[DFT (PBEsol)] TiSiC2 (P3m1): unit-cell parameter a = 3.241 angstrom, lattice parameter c = 5.056 angstrom, D_calc = 3.609 g/cm³, mean NN distance = 1.913 angstrom